First-principles data

Q: What does TPSSh give for BaRhSbO₆ [P312]?
A: The calculated widest gap in the density of states around E_F is 1.633 eV, the calculated ε(lowest unoccupied) − ε(highest occupied) is 0.966 eV and the maximum site-projected spin moment is 1.077 μB.